DFT results

r2SCAN-D4//ωB97X-D3(BJ) predicts that the gas-phase dissociative electron attachment e⁻ + SbCl3(SMe2) → SbCl2(SMe2) + Cl⁻ (remark: not checked against measurements) has a reaction threshold energy from thermochemistry at 0 K of -0.12 eV.